the reaction CHCHCHCHCH* + O* → CHCHCCHCH* + OH* on Mo(110) by rev-vdW-DF2 (remark: this method missed its lab check) -> E<sub>a</sub> relative to separately adsorbed reactants 1.40 eV